Q: What does DFT (r2SCAN) give for Ce2CN2O2 [P-3m1] (on the lattice of Sm2CN2O2)?
A: The magnetic moment per atom is 0.3 Bohr magnetons per atom.

Q: What does rVV10 give for VW3Se5Te3 [#156]?
A: The magnetic moment per atom is 0.1 Bohr magnetons per atom.

Q: What does hybrid DFT (HSE06) give for Nb4W2CoAg [R-3m] (on the lattice of Nb4W2CoCu)?
A: The magnetic moment per atom is 0.2 Bohr magnetons per atom.

Q: What does DFT-PBEsol give for Fe3Se4 [#227] (remark: not the ground state)?
A: The magnetic moment per atom is 0.5 Bohr magnetons per atom.
When Fe3Se4 (ordered NiAs type, C2/m) is measured, the saturation moment per atom is 0.0986 μB.

Q: What does HISS give for VTe2 [Pa-3]?
A: The magnetic moment per atom is 1.0 Bohr magnetons per atom.

Task: estimate the hybrid DFT (HSE06) result for MnCoLi2 [#123].
Answer: magnetic moment per atom 1.5 Bohr magnetons per atom

Q: What does PBEsol+SOC give for CeFe3B2 [#191]?
A: The magnetic moment per atom is 0.1 Bohr magnetons per atom.

Task: estimate the DFT-PBEsol result for GdNbO4 [C2/c] (+1% uniaxial strain along [010]).
Answer: magnetic moment per atom 1.2 Bohr magnetons per atom

Task: estimate the hybrid DFT (HSE06) result for Mn4CoGe [#65].
Answer: magnetic moment per atom 3.1 Bohr magnetons per atom

Q: What does DFT-PBEsol give for MnFe2Si [#225] (+2% (001) biaxial strain, out-of-plane dimension fixed)?
A: The magnetic moment per atom is 0.8 Bohr magnetons per atom.
Experiment gives unstrained MnFe2Si (L2_1, Fm-3m) a saturation moment per atom of 0.6 μB (5 K, bulk, prepared at 900 C).

Task: estimate the DFT-PBEsol result for CoAu2In [Pmmm].
Answer: magnetic moment per atom 0.0 Bohr magnetons per atom

Task: estimate the DFT (r2SCAN) result for NbCo2Si [#225].
Answer: magnetic moment per atom 0.7 Bohr magnetons per atom